Computed values

* Al(C2H5)3F(a) → Al(C2H5)3(a) + F(a) on IrAl(110)-Al/Ir: optB88-vdW//rev-vdW-DF2 (remark: this method puts whole depositions too far uphill; a bond is so stretched that an adsorbate may be little more than its pieces) reaction energy (each species adsorbed separately) 0.49 eV
* a-InZnO (In:Zn = 2:1), O atom (neighbours Zn at 1.96 Å (which has 4 O), In at 2.16 Å (5 O), In at 2.31 Å (5 O), In at 2.38 Å (6 O); 2.37 Å from the defect) at an O vacancy (charge +2; the missing O was bonded to 4 In; nearest metals In at 2.0 Å, In at 2.1 Å, In at 2.3 Å, In at 2.6 Å and In at 3.4 Å): LAK ΔSCF on r2SCAN geometries (remark: not checked against measurements; a learned potential made the glass; without the cell's charged background, about 0.2 eV higher per unit of positive charge) core-level O 1s binding-energy shift (relative to its element's mean in the defect-free film) 0.05 eV
* Sc-substituted GaN (layered hexagonal, no buckling allowed, 16.7 cation% Sc in total, packed plane by plane into adjoining basal planes), stress-free, Ga40Sc8N48 cell: DFT-PBEsol lattice constant a 3.396 Å, lattice constant c 4.562 Å
* bare ruthenium(0001), AlCl3 adsorbed on a full inhibitor layer of (dimethylamino)trimethylsilane (bound by SiMe3(NMe2) → SiC5H14N* + ½ H2; 1.9 per nm²), 1.57 nm² cell: transition-state theory on optB88-vdW//r2SCAN+rVV10 (remark: not checked against measurements; the inhibitors move aside, over an unknown barrier; with estimated vibrations) Arrhenius activation energy of molecular desorption (250 °C) 1.37 eV, log10 of the rate constant of molecular desorption in s⁻¹ (150 °C) 0.1, log10 of the rate constant of molecular desorption in s⁻¹ (250 °C) 3.3, log10 of the rate constant of molecular desorption in s⁻¹ (350 °C) 5.4
* amorphous In-Ga oxide (In:Ga = 1:5), O atom (bonded to 1 In and 2 Ga; 3.92 Å from the defect) at interstitial H (charge -1; as H on metal; nearest metals Ga at 1.6 Å, In at 2.5 Å, Ga at 3.0 Å, Ga at 3.2 Å and Ga at 3.5 Å): DFT-r2SCAN (remark: not checked against measurements; a learned potential made the glass; usually not the lowest form at this charge; without the cell's charged background, about 0.2 eV higher per unit of positive charge; with the core hole its sign may differ) initial-state O 1s binding-energy shift (relative to its element's mean in the defect-free film) 0.59 eV, initial-state O 1s binding-energy shift (relative to the same atom without the defect) -0.02 eV
* sapphire (aluminum oxide), interstitial tungsten atom: r2SCAN with HSE06 band edges (remark: a lower state may be missing; an unsure finite-size correction; the guest may have taken a host atom's site; such peaks were too low in GaN) emission peak if radiative (hole capture at charge +2) 1.69 eV
* silicon-I, carbon at a substitutional site next to an interstitial fluorine atom, charge 0, spin 1/2, about Cs symmetry, nucleus: Si with 4 Si at 2.35 to 2.39 Å, 5.14 Å from the atom with the most spin: DD-PBE0 on HSE06 geometries (remark: this charge is never the stable one; probably depends on the cell's size; the isotropic part lacks core polarization) isotropic ²⁹Si hyperfine coupling a -46.6 MHz, axial ²⁹Si hyperfine coupling b (A∥ = a + 2b) -1.66 MHz
* hexagonal lanthana, oxygen monovacancy, on the O site with 6 La neighbours at a mean 2.73 Å, net spin 0 μB at charge 0 and 1 μB at charge -1: DD-r2SCAN (remark: one charge is never the lowest (negative U)) mass-weighted displacement ΔQ between the charge states (0/-1) 2.68 amu^½ Å, largest displacement of an atom between the charge states (0/-1) 0.11 Å
* bare Si0.25Ge0.75(001)-2×1 surface, reaction SiH3CH3(g) → SiH2CH3* + H* (dissociative adsorption) at the two atoms of one dimer (bare Si and bare Si), 2.51 nm² cell: r2SCAN+rVV10 (remark: one random arrangement of the alloy) Si-Si distance at the transition state (a bond that the reaction forms) 2.80 Å, H-Si distance at the transition state (a bond that the reaction forms) 1.60 Å, Si-H distance at the transition state (a bond that the reaction breaks) 1.73 Å, lower bound on the transition state's imaginary frequency 140 cm-1
* HfO2:(La,Nb) in the polar Pca2₁ phase, on 6.25% and 6.25% of cation sites respectively, stress-free, one quasi-random Hf28La2Nb2O64 cell, single domain, axis 1 the long one and 3 along the polarization as counted from fluorite: DFT-HSE06 (remark: not checked against measurements) elastic constant C44 91 GPa, elastic constant C55 78 GPa, elastic constant C66 120 GPa
* the reaction CH3CC* → CH3C* + C* on Ru/Si-terminated CsCl-type RuSi(110): rev-vdW-DF2 (remark: a much lower path may exist) C-C distance in the transition state (breaking bond) 1.95 Å, magnitude of the transition state's imaginary frequency (rigid slab) 260 cm-1, net Bader charge on the adsorbate in the transition state -2.28 e, zero-point correction to the forward barrier -0.06 eV
* a-InGaO (In:Ga = 1:1), O atom (bonded to 2 In and 1 Ga; 2.85 Å from the defect) at an O vacancy (charge 0; the missing O was bonded to 2 In and 1 Ga; nearest metals Ga at 1.7 Å, In at 1.9 Å, In at 2.0 Å, Ga at 3.7 Å and In at 3.7 Å): HSE06 on r2SCAN geometries (remark: such values missed their lab check; a learned potential made the glass; the structure isn't a minimum in HSE06) quadrupole coupling C_Q of ¹⁷O 5.57 MHz
* NiAl (nickel monoaluminide) in Pm-3m, No. 221, under a constant hydrostatic tension of 2 GPa, in tension along [111], other stresses relaxed, stress and strain counted from the hydrostatic state: DFT-r2SCAN strain enthalpy (at 1% tensile strain) 1.1 meV/atom, strain enthalpy (at 2.5% tensile strain) 6.5 meV/atom, strain enthalpy (at 5% tensile strain) 24.1 meV/atom, strain enthalpy (at 7.5% tensile strain) 50.2 meV/atom, strain enthalpy (at 10% tensile strain) 82.5 meV/atom
* beta-Si3N4 in P63/m, P on Si's site, charge -1, Cs symmetry, local vibrational mode: the only one found about its light atoms, mostly of atoms other than the defect's P, in a phonon gap: DFT-r2SCAN (remark: further local modes may be missing; may lie within the host's longitudinal optical band) share of the mode's kinetic energy (on an N 1.77 Å from the defect's P, the higher in share of 2 such) 0.24, share of the mode's kinetic energy (on an N 1.77 Å from the defect's P, the lower in share of 2 such) 0.22, share of the mode's kinetic energy (on an N 1.72 Å from the defect's P) 0.18, share of the mode's kinetic energy (on the defect's P) 0.06
* bare TiN(100) facet, reaction Hf(NEtMe)4 → Hf(NEtMe)3* + NEtMe* (dissociative adsorption), 1.16 nm² cell: r2SCAN+rVV10 (remark: its electronic state is in doubt) zero-point correction to the adsorption energy before reaction -0.01 eV
* an isolated pair of neutral Ir and Au atoms, lowest electronic state found, spin-unrestricted: scalar-relativistic r2SCAN expectation value of S² (1.6 Å apart) 2.10, expectation value of S² (1.8 Å apart) 2.16, expectation value of S² (2 Å apart) 2.04, expectation value of S² (2.2 Å apart) 2.03, expectation value of S² (2.4 Å apart) 2.03